Computed values

Compound	Symmetry	Case	Theory	Result
Mn2Fe3Co2Ni3	Pm	neutral Mn vacancy (next to 2 Co, 1 Fe, 3 Mn and 6 Ni), 30-atom cell	DFT (r2SCAN)	electronic density of states near the Fermi level (within about 0.4 eV) 0.801 states/eV per atom; spin polarization near E$_{F}$ -50.76 %; total spin moment m$_{s}$ of the cell 57.33 μ_B; largest on-site spin moment 3.465 μ_B
Al1 Mg3 Pd1	Pmmn	-	hybrid DFT (HSE06)	electronic density of states near the Fermi level (within about 0.4 eV) 0.315 states/eV per atom
Cu2 Pd1 Sn1	Pmn2$_{1}$	V$_\text{Sn}^{0}$ defect, 32-atom cell	DFT-PBEsol	electronic density of states near the Fermi level (within about 0.4 eV) 0.371 states/eV per atom
Pt1 Ta1	P4/nmm	Ni$_\text{Pt}$ defect, 1 in 16	DFT (r2SCAN)	electronic density of states near the Fermi level (within about 0.4 eV) 0.460 states/eV per atom